DFT results

formula; symmetry; system; method; result
β-SnSe; Cmcm, orthorhombic; uniaxial [100] strain of -3%; LDA; "strain energy per atom 5.018 meV atom⁻¹; uniaxial stress σ (positive in tension) -2.082 GPa"
GeSi2N4; P21/m; -0.8% biaxial strain in the (001) plane; PET-OMAD-S+D3(BJ) (machine-learned potential); "strain energy per atom 1.791 meV atom⁻¹; ⟨σ∥⟩ (tension positive) -3.299 GPa"
19H-SiC; -; (0001)-plane biaxial strain: -1.5%; PET-MAD-S 1.6+D3(BJ) (machine-learned potential); "strain energy per atom 8.269 meV atom⁻¹; ⟨σ∥⟩ (tension positive) -8.877 GPa"
Nb3 Ni1 Zn1; I4mm, tetragonal; uniaxial [100] strain of +0.8%; PET-OMAD-S (machine-learned potential); "strain energy per atom 0.243 meV atom⁻¹; uniaxial stress σ (positive in tension) 0.576 GPa"
Cd4SSeTe2; P3m1; -0.75% biaxial strain in the (0001) plane; WC; "strain energy per atom 1.276 meV atom⁻¹; ⟨σ∥⟩ (tension positive) -0.562 GPa"
monoclinic K2SnBr6; -; (001)-plane biaxial strain: -1%; r2SCAN; "strain energy per atom 0.328 meV atom⁻¹; ⟨σ∥⟩ (tension positive) -0.126 GPa"
Sr2MgMoO6; I4/m; +1.2% uniaxial strain along [100]; r²SCAN+D3(BJ); "strain energy per atom 1.180 meV atom⁻¹; uniaxial stress σ (positive in tension) 2.574 GPa"
Al3 As8 B5; Cm, monoclinic; (010)-plane biaxial strain: +1%; PET-MAD-S 1.6 (machine-learned potential); "strain energy per atom 2.341 meV atom⁻¹; ⟨σ∥⟩ (tension positive) 2.059 GPa"